Q: What does r²SCAN give for Sr2Ca2Be3SO4F12 (space group P-4m2)?
A: The bulk modulus is 75 GPa.

Q: What does r²SCAN give for IrGaBa2O2 (space group P4/nmm)?
A: The net magnetic moment is 0.00 μB per atom.

Task: estimate the r²SCAN result for calcium thiosilicate (space group P21).
Answer: calculated band gap 3.28 eV

Q: What does r²SCAN give for GaZr2Si2Sb (space group Cmcm)?
A: The formation energy is -0.60 eV per atom.

Task: estimate the RPBE result for the (11-20) facet of Bi2PdBa6 (space group P-62m) (remark: relaxed again to a volume 10% larger than its try's).
Answer: adsorption energy of N by RPBE -0.47 eV

Task: estimate the HSE result for IrLaO3 (space group Pnma).
Answer: calculated least direct gap 2.30 eV and calculated band gap with spin-orbit coupling 2.16 eV

Q: What does r²SCAN give for Rh3Ni (space group P63/mmc)?
A: The formation energy is 0.03 eV per atom.

Q: What does r²SCAN give for Na7EuBe8SiO32As7 (space group I-4) (remark: the magnetic order is undecided)?
A: The net magnetic moment is 0.12 μB per atom.

Q: What does r²SCAN give for magnesium aluminate spinel (space group Fd-3m)?
A: The density is 3.59 g/cm³, the energy above competing phases is -41 meV/atom and the cohesive energy is 6.15 eV/atom.
In the lab, it shows a density of 3.6 g/cm³ and a cohesive energy of 6.101 eV per atom.

Task: estimate the a hydrogen-like model (on r2SCAN+rVV10's band mass) result for Cl on S's site in Ag2S3 (space group Fdd2) (remark: a hydrogen-like estimate).
Answer: defect's deepest level, from the nearer band edge 0.07 eV and defect's acceptor level, above the valence-band top 0.07 eV

Q: What does r²SCAN give for a neutral vacant Fe site (VFe) in Al7Cu2Fe (space group P4/mnc)?
A: The change of the net moment by a vacancy is 0.00 μB.

Q: What does r²SCAN give for CuMnVO4 (space group Cmcm)?
A: The shear modulus is 42 GPa and the Young's modulus is 114 GPa.

Task: estimate the r²SCAN result for Sn6Cu3Co8Zr7Sc3Li4Sb4 (space group Cm).
Answer: bulk modulus 123 GPa

Q: What does r2SCAN+rVV10 give for stannous fluoroborate (space group C2/m)?
A: The density is 3.80 g/cm³, the energy above competing phases is -13 meV/atom and the cohesive energy is 5.02 eV/atom.

Task: estimate the r2SCANh result for Ba21W6MoO42 (space group R-3).
Answer: calculated band gap 3.80 eV

Task: estimate the r²SCAN result for Ir2Ga2Ge (space group P-4c2).
Answer: volume 15.6 Å³ per atom